Calculations on the N(O)-W(In) associate in bixbyite In₂O₃ (charge +2, C1 symmetry, local vibrational mode: the 6th highest of 6, mostly of atoms other than the defect's N, in a phonon gap) with r2SCAN (remark: may lie within the host's longitudinal optical band) yield a share of the mode's kinetic energy (on a nearby O) of 0.04 and a share of the mode's kinetic energy (on an In 2.33 Å from the defect's N) of 0.04.

With r2SCAN, we obtain for the Al(Ti)-N(O) associate in anatase TiO₂ (I4₁/amd, No. 141) (charge +1, C1 but nearly Cs symmetry, local vibrational mode: the only one, mainly a stretch of O-N) a share of the mode's kinetic energy (on the defect's N) of 0.50, a share of the mode's kinetic energy (on an O 1.34 Å from the defect's N) of 0.48 and an angle of the motion from the c axis (for the defect's N) of 21 degrees.